DFT results

GaAlAsSb (space group Pmm2), -0.5% isotropic strain within the (001) plane by DFT (r2SCAN) (remark: without LO-TO splitting) -> ω_max(Γ) 352 cm^-1
Sn3SiGe4 (space group Cm), pressure: 1 GPa by PET-OMAD-S (machine-learned potential) (remark: without LO-TO splitting) -> ω_max(Γ) 334 cm^-1
RhIn2 (space group Fm-3m) by DFT (LDA) -> average volume per atom 20 A^3/atom
ZnSnSb2 (space group I-42d), +3.6% isotropic strain within the (001) plane by DFT (r2SCAN) -> a-axis length 6.539 Å, c-axis length 12.23 Å, crystal density 5.433 g/cc, mean nearest-neighbour (NN) spacing 2.730 Å, shortest Sn nearest-neighbour distance 2.862 Å, longest Sn–X distance (X = first-shell neighbor) 2.862 Å [measured: unstrained ZnSnSb2 (chalcopyrite, I-42d): a = 6.273, c = 12.546 Å (298 K), density 5.752 g/cm³ (X-ray)]
Sr3SSe2 (space group P-3m1) by PET-MAD-S 1.6 (machine-learned potential) (remark: without LO-TO splitting) -> ω_max(Γ) 244 cm^-1
Cu5Ge (space group R32) by SevenNet-0 (machine-learned potential) -> incompressibility 126 GPa
B20 CoSi, +3% strain along the [111] axis, no transverse cell relaxation by vdW-DF2 -> minimum optical phonon frequency ω_min at the Γ point (imaginary modes negative) 122.8 cm^-1
ScPt2Ga4 (space group R-3m) by DFT-PBEsol -> single-crystal elastic constant C33 211.1 GPa, single-crystal elastic constant C44 35.05 GPa, Poisson's ratio (Hill) 0.357, v_L (polycrystal) 4.321 km/s, transverse elastic wave velocity in the polycrystal 2.036 km/s, Debye temperature derived from elastic moduli 268.7 K
HfZr3C4 (space group Pm-3m) by hybrid DFT (HSE06) -> average DOS within approximately ±0.2 eV of the Fermi level 0.067 states/eV per atom
ceria (CeO2), +2.4% strain along the [110] axis, no transverse cell relaxation by DFT (r2SCAN) -> total energy per atom referenced to zero strain 5.695 meV per atom, σ (uniaxial, tension positive) 6.317 GPa
Ta2GeSi3 (space group P4/nmm), at the lattice parameters of W2GeSi3 by DFT-PBEsol -> resistivity ρ at 300 K 9 μΩ cm [measured: unstrained TaGe0.5Si1.5 (alloy, P6222): resistivity 73 μΩ cm (298 K)]
GaAl2P2As (space group P3m1), at 0.5 GPa by hybrid DFT (HSE06) -> calculated minimum direct band gap 2.567 eV
MgHg3ZnTe5 (space group R3m) by r²SCAN+D3(BJ)-ATM (remark: doubtful: the gap is so narrow that the bands may be inverted) -> average electron effective mass 0.03 mₑ
NaAgGa2Te4 (space group I-4), -1.5% isotropic strain within the (001) plane by WC -> average volume per atom 32 A^3/atom
B19 MoIr (space group Pmma) by MVS -> average DOS within approximately ±0.2 eV of the Fermi level 0.656 states/eV per atom, avg. Fermi velocity v_F 5.986 10⁵ m/s
CoTeI (space group Pmmn), uniaxial strain ε = +0.8% along [100] by PBEsol+DMFT -> calculated band gap 0.0 eV
In2Ga2PSbAs2 (space group Pm) by PET-OMat-S (machine-learned potential) (remark: without LO-TO splitting) -> ω_max(Γ) 295 cm^-1
Ag6Ga (space group C2/m) by SG4 -> average volume per atom 17 A^3/atom
HfNi2Si2 (space group I4/mmm) by WC -> average DOS within approximately ±0.2 eV of the Fermi level 0.525 states/eV per atom
Bi8Te9S3 (space group Pm) by r²SCAN+D3(BJ) -> hole effective mass (harmonic mean over directions) 0.277 mₑ, frequency of the highest optical mode at Γ in the computed cell 247.8 cm^-1, ΔE_mix vs. Pnma Bi2S3 and Pnma Bi2Te3 24.90 meV per atom
TaW5Nb2 (space group I4/mmm) by PET-OMat-S (machine-learned potential) (remark: without LO-TO splitting) -> ω_max(Γ) 260 cm^-1
tetragonal SrZrO3 (space group I4/mcm) by r²SCAN+D3(BJ)-ATM -> frequency of the highest optical mode at Γ in the computed cell 813.7 cm^-1
delafossite CuGaO2 (space group R-3m), +0.8% uniaxial strain along [0001] by DFT (r2SCAN) -> static k value 10
Ag2PbGeS2Se2 (space group C2) by MGGAC -> hole effective mass (harmonic mean over directions) 0.612 mₑ
Cd4Zn2Al (space group I4/mmm) by optB86b-vdW -> average volume per atom 21 A^3/atom
TiW3CN3 (space group Pmm2) by PET-OMat-S (machine-learned potential) -> Voigt–Reuss–Hill shear modulus 216.2 GPa, Hill-averaged Young's modulus 536.1 GPa, Poisson's ratio (Hill) 0.240, v_L (polycrystal) 6.912 km/s, transverse elastic wave velocity in the polycrystal 4.042 km/s, Debye temperature derived from elastic moduli 614.3 K
PtTiCu2 (space group Cmmm) by DFT-PBEsol -> Poisson's ratio (Hill) 0.357, v_L (polycrystal) 4.805 km/s, transverse elastic wave velocity in the polycrystal 2.268 km/s, Debye temperature derived from elastic moduli 319.7 K
TiPd7 (space group Fm-3m), -1.5% isotropic strain within the (001) plane by HISS -> average DOS within approximately ±0.2 eV of the Fermi level 0.483 states/eV per atom, total energy per atom referenced to zero strain 4.587 meV per atom, average in-plane stress (σ_xx + σ_yy)/2 (tensile > 0) -3.199 GPa
Pt2P3N (space group P21) by MS-PBEl (remark: doubtful) -> hole effective mass (harmonic mean over directions) 0.256 mₑ
Sc3Hf2ZrIr6 (space group C2/m) by DFT (r2SCAN) -> average volume per atom 17 A^3/atom
SnSi3Ge6 (space group Cm), +1.12% shear strain between [010] and [100] by hybrid DFT (HSE06) -> mean nearest-neighbour (NN) spacing 2.421 Å, shortest Si nearest-neighbour distance 2.398 Å, longest Si–X distance (X = first-shell neighbor) 2.583 Å
MgHgC4N4S4 (space group I-4) by r²SCAN+rVV10+SOC (remark: doubtful: it relaxed to a cell whose proportions differ from the given one's by over 8%) -> heat of formation -0.1 eV per atom